DFT results

formula	space group	functional	result
double perovskite Ba2EuSbO6	-	r2SCAN meta-GGA	size of the spin moment per europium atom with spin-orbit interaction included 5.87 Bohr magnetons; total spin moment M_spin with spin–orbit coupling (SOC) 5.97 μB per formula unit
Ag2CuUCl8	P2/m, No. 10	r2SCAN+rVV10	size of the spin moment per copper atom with spin-orbit interaction included 0.35 Bohr magnetons; size of the spin moment per uranium atom with spin-orbit interaction included 1.51 Bohr magnetons
Pb2TiVO6	I4mm, No. 107	r2SCAN+U	size of the spin moment per vanadium atom with spin-orbit interaction included 0.71 Bohr magnetons
Sr2CrTaO6	Fm-3m, No. 225	r2SCAN+U	size of the spin moment per chromium atom with spin-orbit interaction included 2.37 Bohr magnetons
hexagonal MnPtGa	P63/mmc	r2SCAN meta-GGA	size of the spin moment per manganese atom with spin-orbit interaction included 4.05 Bohr magnetons; total spin moment M_spin with spin–orbit coupling (SOC) 4.11 μB per formula unit
Ta2VSe2S4	R3m, No. 160	r2SCAN+rVV10	size of the spin moment per tantalum atom with spin-orbit interaction included 0.28 Bohr magnetons; size of the spin moment per vanadium atom with spin-orbit interaction included 1.04 Bohr magnetons; total spin moment M_spin with spin–orbit coupling (SOC) 2.24 μB per formula unit
SrCrIrP2	I-4m2, No. 119	r2SCAN meta-GGA	size of the spin moment per chromium atom with spin-orbit interaction included 2.43 Bohr magnetons
Li3Np3TiS8	R-3m	r2SCAN meta-GGA	size of the spin moment per neptunium atom with spin-orbit interaction included 3.35 Bohr magnetons; size of the spin moment per titanium atom with spin-orbit interaction included 0.46 Bohr magnetons; total spin moment M_spin with spin–orbit coupling (SOC) 11.62 μB per formula unit